## Si<sub>2</sub>CN<sub>4</sub> (space group No. 41), Pd<sub>C</sub> center
r2SCAN with HSE06 band edges results
remark: such peaks were too low in GaN
E<sub>em</sub> (radiative e⁻ capture, initial charge 0): 2.16 eV

## Sn_4 cluster on the clean wurtzite ZnO(10-10) surface, lowest heaped or upright form
r2SCAN+rVV10 results
closest Sn···Sn contact within the cluster: 2.80 Å
shortest interatomic distance to O in the surface: 2.17 Å
sum of the Bader charges of the cluster atoms: 0.71 e
Hirshfeld-partitioned net spin moment on the supported cluster: 0.0 μB
cluster–support adhesion energy, E<sub>adh</sub> (gas-phase cluster fixed in the adsorbed geometry as reference, positive for binding): 3.86 eV

## Ni<sub>3</sub>Si (space group No. 221), Mn<sub>Ni</sub> center
RPBE on r2SCAN geometries results
remark: not checked against measurements
dissolution energy of Mn with elemental bulk Mn and Ni as reference states: 0.28 eV

## I41/amd TiO<sub>2</sub> (anatase) as a freestanding (100) slab 8 cation layers thick, 2×1 cell, with 2 × (O replaced by 2 Cl) on each face per 72 Å² cell
LDA on r2SCAN+rVV10 geometries results
remark: not checked against measurements; these methods wrongly put other TiO2 phases below rutile
ΔE vs. bulk rutile (P42/mnm) and free HCl, H<sub>2</sub>O, 0 K: 64.5 meV per cation
E<sub>rel</sub> of the parent bulk (ref. bulk rutile, P42/mnm): -35.8 meV per cation

## F at the Σ3 (111)[1-10] symmetric tilt grain boundary in bcc W, interstitial, 5.75 solute atoms per nm²
r2SCAN + Landauer transport results
remark: this method missed its lab check on pure metals' clean boundaries; the solute changed the boundary's structure; may not be converged
change in specific resistance relative to the clean grain boundary: 0.3 fΩ m²
AR: 1.78 fΩ m²
average reflection probability R: 60.0 %
specific Landauer conductance (per unit area): 0.3380 ×10¹⁵ S/m²

## monolayer of MoS2, then modified (S replaced by 2 O: 5.7 per nm²), recoil ejection of SO3 from the surface, kick along the outward normal to the group SO3 as a whole with ligands that it shared with its neighbours, which has 1 S-O and 1 O-Mo bonds to the surface and whose S lies 0.71 Å below the highest atom, 1.40 nm² cell at 0 K
r2SCAN molecular dynamics results
remark: not checked against measurements
estimated kinetic energy of outward center-of-mass motion of escaped SO<sub>3</sub> for a recoil of 2.923 eV: 0.89 eV
estimated kinetic energy of outward center-of-mass motion of escaped SO<sub>3</sub> for a recoil of 4.871 eV: 2.71 eV

## Al-for-Ru substitution at the Σ9 (221)[1-10] STGB of CsCl-type RuAl, substituting for Ru 1.3 Å from the boundary plane, one antisite atom per 0.80 nm²
r2SCAN meta-GGA results
remark: not checked against measurements
energy change on moving the solute from a substitutional site in bulk RuAl to the segregation site: -0.70 eV

## wurtzite AlN (space group P63mc), P on Al's site, net spin 1 μB at charge -3 and 0 μB at charge -4
DD-r2SCAN + one-dimensional multiphonon theory with HSE06 coupling results
remark: one charge is never the lowest (negative U); an unsure charge correction; the repulsion is overstated; such values missed their lab check badly, and real capture can be far faster
σ<sub>n</sub> (direct multiphonon, 300 K, q = -3): 1.6e-23 cm²

## interstitial hydrogen (H) at the metastable coincident interface between Ta-terminated WC-type TaN(0001) and Al-terminated θ-CuAl<sub>2</sub>(001), one solute atom per 1.08 nm², matched at 3:15 surface cells, rotated by 15°, TaN strained by 0.1% and -3.7%
r2SCAN meta-GGA results
remark: not checked against measurements; an idealized interface, with no sites tried inside the TaN; the clean interface may be only metastable; the fracture surfaces are metastable; the host has moments that may be an artifact; the conductor would break within itself first
free-surface segregation energy from an interstitial site in bulk CuAl<sub>2</sub> (negative if bound), solute on the CuAl<sub>2</sub> fracture surface: -0.91 eV

## N solute at the Σ = 27 (115)[1-10] symmetrical tilt boundary in face-centred cubic Cu, interstitial, 3.01 solute atoms per nm²
r2SCAN meta-GGA results
remark: may depend on the cell's size
min. N-Cu interatomic distance, d<sub>min</sub>: 1.93 Å
q<sub>Bader</sub>(N solute): -1.12 e
change in grain boundary normal expansion with respect to the clean boundary: 0.18 Å

## amorphous Al3O3N, reaction Al-O + HCl → Al-Cl + H-O of one molecule with one Al-O bond, at one 1.83 Å bond picked as typical, with the attacked Al bonded to 4 O and 1 N, and the leaving O to 3 Al at angles of 114° and 129° to the bond, in the product
r2SCAN+rVV10 results
remark: a learned potential made the glass; other bonds change too; the molecule falls apart with no barrier; the attacked bond doesn't fully break
distance between the attacked Al and the leaving O: 2.08 Å
Al(attacked)–Cl(molecule) distance: 2.77 Å
distance between the attacking molecule's chlorine and the transferring hydrogen: 1.92 Å
leaving O–transferred H separation: 1.00 Å

## t-ZrO<sub>2</sub>, Al<sub>Zr</sub> center
r2SCAN with HSE06 band edges results
remark: the host's gap may be too narrow; the carriers probably lie mostly on the host's atoms; this method missed its lab check
E(3+/+) - E<sub>VBM</sub>: 1.41 eV
E<sub>CBM</sub> - E(3+/+): 4.30 eV